alpha-NaAlO2 (R-3m), neutral Al vacancy by r²SCAN => M$_{tot}$(with vacancy) − M$_{tot}$(pristine) 3 Bohr magnetons
Sr$_{2}$MnSbO$_{6}$ (I4/m), neutral missing O atom (VO) by r2SCAN+U => M$_{tot}$(with vacancy) − M$_{tot}$(pristine) 2 Bohr magnetons
TiPt$_{8}$ (I4/mmm), neutral missing Ti atom (VTi) by r²SCAN => M$_{tot}$(with vacancy) − M$_{tot}$(pristine) 0.00 Bohr magnetons
Ag2Au3SeS4 (C2/m), neutral Ag vacancy by r²SCAN => M$_{tot}$(with vacancy) − M$_{tot}$(pristine) 0.00 Bohr magnetons
Al$_{3}$BAs$_{4}$O$_{16}$ (I$\bar{4}$), neutral missing O atom (VO) by r²SCAN => M$_{tot}$(with vacancy) − M$_{tot}$(pristine) 0.00 Bohr magnetons
Bi$_{2}$CuFeO$_{6}$ (R3), neutral missing O atom (VO) by r2SCAN+U => M$_{tot}$(with vacancy) − M$_{tot}$(pristine) 2 Bohr magnetons
Tl2Mn2O7 (Fd-3m), neutral O vacancy by r2SCAN+U => M$_{tot}$(with vacancy) − M$_{tot}$(pristine) 1.87 Bohr magnetons
sodium metabismuthate (R3c), neutral missing O atom (VO) by r²SCAN => M$_{tot}$(with vacancy) − M$_{tot}$(pristine) 0.00 Bohr magnetons
AlSiS3 (R-3), neutral Si vacancy by r²SCAN => M$_{tot}$(with vacancy) − M$_{tot}$(pristine) 0.00 Bohr magnetons
strontium tetraborate (Pmn2$_{1}$), neutral missing B atom (VB) by r²SCAN => M$_{tot}$(with vacancy) − M$_{tot}$(pristine) 1 Bohr magnetons
TlCuHfS$_{3}$ (Cmcm), neutral missing S atom (VS) by r2SCAN+rVV10 => M$_{tot}$(with vacancy) − M$_{tot}$(pristine) 0.00 Bohr magnetons
LiAl$_{3}$B$_{2}$O$_{8}$ (P2$_{1}$/c), neutral missing B atom (VB) by r²SCAN => M$_{tot}$(with vacancy) − M$_{tot}$(pristine) 3 Bohr magnetons
MoTeO$_{6}$ (R$\bar{3}$), neutral missing O atom (VO) by r2SCAN+U => M$_{tot}$(with vacancy) − M$_{tot}$(pristine) 0.00 Bohr magnetons
CaInN (P4/nmm), neutral missing N atom (VN) by r2SCAN+rVV10 => M$_{tot}$(with vacancy) − M$_{tot}$(pristine) 0.00 Bohr magnetons
Ruddlesden-Popper Ba2SnO4 (I4/mmm), neutral O vacancy by r²SCAN => M$_{tot}$(with vacancy) − M$_{tot}$(pristine) 0.00 Bohr magnetons
beryllium orthosilicate (I$\bar{4}$), neutral missing Si atom (VSi) by r²SCAN => M$_{tot}$(with vacancy) − M$_{tot}$(pristine) 4 Bohr magnetons
Ca$_{2}$CdN$_{2}$ (I4/mmm), neutral missing N atom (VN) by r2SCAN+rVV10 => M$_{tot}$(with vacancy) − M$_{tot}$(pristine) 0.00 Bohr magnetons
LiSi$_{2}$BO$_{6}$ (C2), neutral missing Si atom (VSi) by r²SCAN => M$_{tot}$(with vacancy) − M$_{tot}$(pristine) 0.00 Bohr magnetons
K2Si4O9 (P63/m), neutral Si vacancy by r²SCAN => M$_{tot}$(with vacancy) − M$_{tot}$(pristine) 0.00 Bohr magnetons
WMo$_{3}$Se$_{8}$ (P6$_{3}$/mmc), neutral missing Se atom (VSe) by r2SCAN+rVV10 => M$_{tot}$(with vacancy) − M$_{tot}$(pristine) 0.00 Bohr magnetons
CuScSe$_{2}$ (P3m1), neutral missing Se atom (VSe) by r²SCAN => M$_{tot}$(with vacancy) − M$_{tot}$(pristine) 0.00 Bohr magnetons
Ta2N3 (P-4m2), neutral N vacancy by r²SCAN => M$_{tot}$(with vacancy) − M$_{tot}$(pristine) 0.00 Bohr magnetons
ZnMnO3 (R-3), neutral O vacancy by r2SCAN+U => M$_{tot}$(with vacancy) − M$_{tot}$(pristine) 2 Bohr magnetons
NiThN$_{2}$ (P$\bar{4}$2$_{1}$m), neutral missing N atom (VN) by r²SCAN => M$_{tot}$(with vacancy) − M$_{tot}$(pristine) 0.00 Bohr magnetons